DFT results

r2SCAN+rVV10//rev-vdW-DF2 predicts that the reaction MoCp(CO)2(NO)* → MoCp(CO)2* + NO* on Mo(321) precovered with 10.8 NH per nm² (1.67 nm² of surface per periodic cell) (remark: the same calculation in rev-vdW-DF2 missed its lab check on clean surfaces' barriers; the barrier may be far too high, as the path may not begin at the reactant's lowest pose; only an estimate, as no saddle converged; it binds differently on the clean surface; the clean surface's value is doubtful) has an energy of the transition state less that on the clean surface, both relative to the gas of 4.85 eV.

RPBE//rev-vdW-DF2 gives HCHO(a) → HCO(a) + H(a) on Ru(0001) precovered with 1.3 2,4-dimethylpentadienyl/nm² (1.59 nm² cell, dmpd: 2,4-dimethylpentadienyl) (remark: the clean surface's cell may differ in width) an energy of the transition state less that on the clean surface, both relative to the gas of 0.10 eV.

r2SCAN+rVV10//rev-vdW-DF2 predicts that the reaction HCOOH* → CHOH* + O* on Ir(211) precovered with 1.6 (Cp) per nm² (1.82 nm² cell) (remark: the same calculation in rev-vdW-DF2 missed its lab check on clean surfaces' barriers; the clean surface's cell may differ in width) has an energy of the transition state less that on the clean surface, both relative to the gas of 0.08 eV.

r2SCAN+rVV10//rev-vdW-DF2 predicts that the reaction Rh(MeCp)(chd)* → Rh(MeCp)* + chd* on Rh(211) precovered with 7.9 NH per nm² (1.78 nm² cell, chd: 1,3-cyclohexadiene) (remark: the same calculation in rev-vdW-DF2 missed its lab check on clean surfaces' barriers; DFT didn't follow the whole path; the slab's lower magnetic state isn't used; it binds differently on the clean surface; the clean surface's value is doubtful) has an energy of the transition state less that on the clean surface, both relative to the gas of 4.00 eV.

rev-vdW-DF2 gives the reaction CH2N* → HCN* + H* on Si-terminated Mo3Si(110) precovered with 17.7 Si per nm² (1.35 nm² cell) (remark: this method missed its lab check on clean surfaces' barriers; the surface itself rearranges; the search may have missed a lower arrangement of the layer) an energy of the transition state less that on the clean surface, both relative to the gas of 0.27 eV.